Calculated properties

rhombohedral LaAlO3 [R-3c], vacancy–N defect pair (VAl–NO), charge-state-specific ground-state geometry
functional: DD-r²SCAN
remark: rough, as the host's stress is far from linear; not checked against measurements
shift per unit pressure of the (+2/+1) defect level measured from the valence band edge, E_T − E_V: -12 meV/GPa
pressure coefficient of the (+2/+1) transition level relative to the conduction band, as depth below the CBM: 3 meV/GPa